Computed values

Q: What does PBEsol give for KTlSeS (Ima2) (+0.75% uniaxial strain along [010])?
A: The volume per atom is 27.2 Å³ per atom.

Q: What does r2SCAN give for Na2GeBrCl3 (Amm2, orthorhombic)?
A: The hole conductivity effective mass (directional harmonic mean) is 1.655 mₑ and the highest zone-center phonon frequency of the computed cell is 216.5 cm-1.

Q: What does PBEsol give for Li2MgHgF6 (R3) (+1% uniaxial strain along [0001]) (remark: without LO-TO splitting)?
A: The top zone-centre optical mode is 436 cm-1.

Task: estimate the r2SCAN result for Mo3Ir2Cu3 (Amm2, orthorhombic).
Answer: average DOS within approximately ±0.2 eV of the Fermi level 0.942 states/eV per atom